Computed values

When the $\mathrm{Hf_{Al}}$–$\mathrm{Hf_{Al}}$ complex in AlN (aluminium nitride) (charge +1, spin 1/2, about Cs symmetry, nucleus: Al with 4 N at 1.87 to 1.91 Å, 3.08 Å from the atom with the most spin) is calculated with DD-PBE0 on HSE06 geometries (remark: the isotropic part lacks core polarization), the isotropic ²⁷Al HFCC is -6.87 MHz and the ²⁷Al anisotropic hyperfine constant b (A∥ = a + 2b) is 3.93 MHz.
We ran DD-PBE0 on HSE06 geometries on the $\mathrm{Nb_{Al}}$ defect in corundum (aluminium oxide) (charge -1, spin 3/2, about C3 symmetry, nucleus: Al with 6 O at 1.84 to 2.01 Å, 3.52 Å from the atom with the most spin, mean of 3 alike) (remark: the isotropic part lacks core polarization) and found that its isotropic ²⁷Al HFCC is 6.88 MHz and its ²⁷Al anisotropic hyperfine constant b (A∥ = a + 2b) is 0.66 MHz.